Within PBEsol on HSE06 geometries, the (Mg(Ga)–Be(Ga)) defect complex in wurtzite GaN (charge -1, spin 1/2, about C1 symmetry, nucleus: Be with 4 N at 1.79 to 1.83 Å, part of the defect, 1.83 Å from the atom with the most spin) is found to have an isotropic ⁹Be hyperfine coupling a of 2.55 MHz, an axial ⁹Be hyperfine coupling b (A∥ = a + 2b) of -0.50 MHz, a quadrupole coupling eQVzz/h of ⁹Be of 0.32 MHz and a net spin on the atom (in its Voronoi cell) of 0.001 electrons.

The (Zr(Al)–Be(Al)) defect complex in 2H-AlN (charge +1, spin 1/2, about C1 symmetry, nucleus: Be with 3 N at 1.68 to 1.72 Å, part of the defect, 2.61 Å from the atom with the most spin) was studied in PBEsol on HSE06 geometries, where its isotropic ⁹Be hyperfine coupling a equals -0.79 MHz, its axial ⁹Be hyperfine coupling b (A∥ = a + 2b) equals -0.40 MHz, its quadrupole coupling eQVzz/h of ⁹Be equals 1.89 MHz and its net spin on the atom (in its Voronoi cell) equals 0.007 electrons.

Within r2SCAN on HSE06 geometries, Be on B's site next to a vacancy of N in h-BN (P63/mmc) (at the measured lattice, charge +1, spin 1/2, about Cs symmetry, nucleus: Be with 3 N at 1.56 to 1.92 Å, part of the defect, 3.0 Å from the atom with the most spin) (remark: this charge is never the stable one) is found to have an isotropic ⁹Be hyperfine coupling a of 2.52 MHz, an axial ⁹Be hyperfine coupling b (A∥ = a + 2b) of -0.75 MHz and a net spin on the atom (in its Voronoi cell) of 0.052 electrons.